Calculated properties

In3B2SbAs4 [No. 44], -3.6% axial strain in the [100] direction | GGA-PBEsol | DOS within ~0.2 eV of EF: 0.194 states/eV per atom | uniaxial stress (tension positive): -2.822 GPa
PtPd3Ni4 [I4/mmm] | optB88-vdW | DOS within ~0.2 eV of EF: 1.591 states/eV per atom | near-EF spin polarization: -63.52 % | largest local magnetic moment (spin contribution): 0.703 μB